Calculated properties

HSE gives a rhenium atom occupying an yttrium lattice site (Re_{Y}) in rhombohedral yttrium oxyfluoride (remark: spin-orbit coupling matters here, and is left out; less sure for a partly filled d or f shell; the host's gap may be too narrow) a trap level E_t − E_v (2−/3−) of 5.90 eV and a trap depth E_c − E_t (2−/3−) of 0.74 eV. PBEsol on HSE06 geometries predicts that a complex of a chlorine atom occupying an oxygen lattice site and an yttrium atom occupying a zirconium lattice site (Cl_{O}–Y_{Zr}) in monoclinic zirconium dioxide in #14 (charge -1, spin 1/2, on the O site with 3 Zr at a mean 2.09 Å, about C1 symmetry, nucleus: Zr with 7 O at 2.06 to 2.29 Å, 5.56 Å from the atom with the most spin) (remark: hardly checked against measurements for such a metal; the orbital term is left out, and may be large; the isotropic part lacks core polarization) has a ⁹¹Zr dipolar hyperfine term T (A∥ = a_iso + 2T) of 0.47 MHz. r²SCAN gives a Ga atom (bonded to 4 O; 2.35 Å from the defect) at an O vacancy holding two H (charge +2; as one H on metal and a hydroxyl; the missing O was bonded to 1 In, 1 Ga and 1 Zn; nearest metals Ga at 1.7 Å, In at 2.3 Å, Zn at 2.4 Å, In at 3.3 Å and Zn at 3.4 Å) in amorphous oxide with a metal composition of In:Ga:Zn = 2:1:2 (remark: such values missed their lab check; a learned potential made the glass) a ⁷¹Ga NMR quadrupolar coupling parameter C_Q of 29.2 MHz and an asymmetry parameter of the nuclear quadrupole interaction of 0.45. rev-vdW-DF2 gives one B adatom on bare c-TaN(100) (distorted) (remark: not checked against measurements; a lower site may have been missed; the adatom is metastable, as it's lower once it enters or rearranges the surface; a soft, vacancy-free slab, unlike the real crystal) a ΔE_ads from the free atom (negative = exothermic) of -5.614 eV. r²SCAN gives the 12 non-hydroxyl O atoms (those within 4 Å of the defect) at interstitial H (charge +1; as a hydroxyl; nearest metals Zn at 2.4 Å, Ga at 2.5 Å, In at 2.6 Å, In at 2.8 Å and In at 2.9 Å) in amorphous In-Ga-Zn oxide (In:Ga:Zn = 4:1:1) (remark: not checked against measurements; a learned potential made the glass; without the cell's charged background, about 0.2 eV higher per unit of positive charge) an average defect-induced change in the initial-state O 1s binding energy of the same atoms of 0.09 eV. r²SCAN predicts that wurtzite AlN with 25% Y on the cation sublattice, the Y atoms filling neighboring basal planes in turn (unstressed, Al36Y12N48 simulation cell, collective (uniform) polarization switching through a layered hexagonal intermediate structure) has a c-axis spontaneous polarization, half the polarization change on switching of 120.4 μC/cm2. ωB97M-V//r2SCAN+rVV10 predicts that the etch reaction SnF4(s) + 4 HBr(g) → SnBr4(g) + 4 HF(g) of crystalline SnF4 in I4/mmm (remark: only r2SCAN+rVV10 has a lab check's verdict) has an overall reaction energy per atom removed of -0.29 eV. HSE06 on r2SCAN+rVV10 geometries gives non-polar orthorhombic (Pbcn) HfO2 with La on 6.25% of the cation sites and compensating vacancies on 1.56% of the O sites, with the dopants filling adjacent cation planes in turn, normal to the polar phase's b axis (stress-free, Hf30La2O63 cell) (remark: not checked against measurements) a HOMO energy relative to the polar Pca2_1 phase, anion-aligned of -0.25 eV and a conduction band edge relative to that of the polar Pca21 phase, with levels aligned at the anions of -0.11 eV. r²SCAN predicts that an added sulfur atom in amorphous Ti42Si8N50 (single cell, highest saddle point on the lowest-barrier percolation path, Ti neighbors at 2.15, 2.33 and 2.52 Å) (remark: a learned potential made the glass; no mode is imaginary here, as the unstable one also moves the host) has a S vib. freq. (lowest of 3, fixed host) of 103 cm-1, a S vibrational frequency (host atoms fixed, middle of three modes) of 313 cm-1 and a highest of the three S vibrational frequencies with host atoms fixed of 440 cm-1. r²SCAN predicts that O at a vacancy of Au near Au on Al's site in purple plague in #225 (remark: not checked against measurements) has a formation energy relative to that of interstitial O next to a vacancy of Al of -1.08 eV. RPBE gives O grain-boundary diffusion in fcc Ir along the Σ5 (210)[001] symmetric tilt boundary (remark: the same calculation in r2SCAN missed its lab check) an activation energy for diffusion along [001] (including any defect formation energy) of 1.02 eV, an activation energy for diffusion along [1-20] (including any defect formation energy) of 1.02 eV, a change in diffusion activation energy from bulk to boundary (direction of lowest activation energy) of -1.61 eV and an activation energy of the triple product sδD_gb minus that of bulk diffusion (easiest direction) of -2.85 eV. rev-vdW-DF2 gives the splitting of surface-bound H2O2 into surface-bound OOH and one H adatom on Mo(110) with C6H5C2H5 preadsorbed at an areal density of 1.7 nm⁻² (1.75 nm² cell, PhEt: ethylbenzene) (remark: this method missed its lab check on clean surfaces' barriers; the search may have missed a lower arrangement of the layer; only an estimate, as no saddle converged; a reactant or product has no intact minimum; the clean surface's cell may differ in width; the clean surface's value is doubtful) a ΔΔE_TS (covered − clean, each vs. gas phase) of 0.15 eV. DD-PBE0 on HSE06 geometries gives C on Al's site next to Mg on Al's site in alpha-Al2O3 in R-3c (charge +3, spin 3/2, about C1 symmetry, nucleus: O with 3 Al at 1.86 to 2.00 Å, 2.77 Å from the atom with the most spin) (remark: the ground state is unsure) an isotropic ¹⁷O hyperfine constant A_iso of -20.5 MHz, an anisotropic part b of the ¹⁷O hyperfine interaction (A∥ = a_iso + 2b) of -38.7 MHz, a nuclear quadrupole coupling constant of ¹⁷O of -11.7 MHz and a N↑ − N↓ in the atom's Voronoi cell of 0.746 electrons. HSE predicts that a complex of a phosphorus atom occupying a silicon lattice site and an yttrium atom occupying a zirconium lattice site (P_{Si}–Y_{Zr}) in zirconium silicate in #141 (charge-state-specific ground-state geometry) (remark: the pair may not be bound; not checked against measurements) has a defect relaxation volume in charge state -2 at E_F = E_VBM of 14.2 Å3, a relaxation volume ΔV_rel of the -2 charge state, Fermi energy at the conduction band edge of 5.4 Å3, a slope of defect formation energy vs. (001) biaxial tensile strain, charge state -2, Fermi level at VBM of -179 meV/%, a rate of change of the formation energy with uniaxial-stress tensile strain along [100], q = -2, Fermi energy at the valence band edge, lowest value over orientations of -87 meV/% and an upper limit over orientations of the formation energy vs. tensile strain slope, uniaxial stress along [100], charge -2, Fermi energy at the valence band edge of -84 meV/%. DD-PBE0 on HSE06 geometries predicts that a complex of a manganese atom occupying a gallium lattice site and a phosphorus atom occupying a nitrogen lattice site (Mn_{Ga}–P_{N}) in gallium nitride (charge +2, spin 1, about C3v symmetry, nucleus: Ga with 4 N at 1.94 to 1.98 Å, 4.82 Å from the atom with the most spin) (remark: the isotropic part lacks core polarization) has a ⁶⁹Ga isotropic hyperfine coupling of 1.05 MHz and an axial hyperfine coupling constant b of ⁶⁹Ga (with A∥ = a + 2b) of 0.33 MHz. RPBE//r2SCAN+rVV10 gives the reaction I(g) → I(surface) on Al(100) surface carrying 9.4 adsorbed iodine atoms per nm², with no termination before adsorption (1.27 nm² supercell) (remark: r2SCAN+rVV10 missed its lab check; a rebuilt layer, which a real surface needn't reach) an average reaction energy from zero to this coverage of -1.94 eV.